{"formula": "hydroxylated (101) face of α-cristobalite SiO2 with 4.9 OH nm⁻² present as single silanols", "case": "band of the Si-O stretch of OH bonded to Si and Zr (one mode per cell) at the reacting site before the step Zr-O-H* + Hf(NMe2)4 → Zr-O-Hf(NMe2)3* + HNMe2 (earlier: ZrCl4 binds at O-H and loses Cl as HCl, then H2O replaces the grafted group's Cl with OH, releasing HCl (three times)), in-plane cell area of 1.6 nm²", "xc": "PBEsol", "remark": "not checked against measurements; rough, from few k-points", "IR intensity per cell summed over both in-plane directions [km/mol]": 220}